We ran r²SCAN+rVV10 on a rutile TiO2 supercell (8 formula units) containing 1 oxygen vacancy and 2 La substituting for Ti (lowest-energy arrangement identified, zero stress, space group P1, ideal rutile cell setting with a ≤ b) (remark: this method missed its lab check; the rutile cell is probably only metastable; the rutile cell is partly reconstructed; undoped rutile TiO2 comes out much too soft) and found that its soft-mode share of the c-axis lattice permittivity is 0.13.